A defect pair of F replacing C and a C vacancy (FC–VC) in 4H-carborundum in No. 186 (4H polytype, charge +1, Cs symmetry, atom: the defect's F, with 1 Si as neighbours) was studied in r²SCAN, where its largest principal self-force constant with all other atoms frozen equals 24.7 eV/Å², its self-force constant along the middle principal axis with the rest of the lattice frozen equals 4.78 eV/Å² and its smallest eigenvalue of the on-site force-constant matrix with all other atoms held fixed equals 1.78 eV/Å². Within r²SCAN, S on Si's site next to interstitial F in diamond cubic Si in Fd-3m (charge +1, C1 symmetry, atom: the defect's S, with 3 Si and 1 F as neighbours) is found to have a largest principal self-force constant with all other atoms frozen of 10.5 eV/Å², a self-force constant along the middle principal axis with the rest of the lattice frozen of 10.0 eV/Å² and a smallest eigenvalue of the on-site force-constant matrix with all other atoms held fixed of 7.92 eV/Å². Within r²SCAN, a defect pair of a Si vacancy and a H interstitial (V_Si–Hᵢ) in alpha-quartz silicon(IV) oxide in No. 154 (charge +1, C1 symmetry, atom: the defect's O, with 1 O as neighbours) (remark: further local modes may be missing; may depend on the cell's size and k-points) is found to have a largest principal self-force constant with all other atoms frozen of 78.7 eV/Å², a self-force constant along the middle principal axis with the rest of the lattice frozen of 1.07 eV/Å² and a smallest eigenvalue of the on-site force-constant matrix with all other atoms held fixed of 0.49 eV/Å². Within r²SCAN, Si replacing Hf (SiHf) in m-hafnium(IV) oxide (charge +1, C1 symmetry, atom: the defect's Si, with 5 O as neighbours) is found to have a largest principal self-force constant with all other atoms frozen of 26.9 eV/Å², a self-force constant along the middle principal axis with the rest of the lattice frozen of 22.9 eV/Å² and a smallest eigenvalue of the on-site force-constant matrix with all other atoms held fixed of 19.7 eV/Å². Within r²SCAN, a defect pair of B replacing Si and Ti replacing Si (BSi–TiSi) in β-trisilicon tetranitride in No. 176 (charge -1, Cs symmetry, atom: the defect's B, with 4 N as neighbours) is found to have a largest principal self-force constant with all other atoms frozen of 21.7 eV/Å², a self-force constant along the middle principal axis with the rest of the lattice frozen of 21.5 eV/Å² and a smallest eigenvalue of the on-site force-constant matrix with all other atoms held fixed of 15.2 eV/Å².